Calculated properties

monoclinic Al1 Ga1 In2 N1 P3 in Cm by optB88-vdW (remark: doubtful: it includes the strain energy of another functional's geometry) => Ga₃AlNP₃–In₃AlNP₃ mixing energy (R3m endmembers as reference) -40.33 meV per atom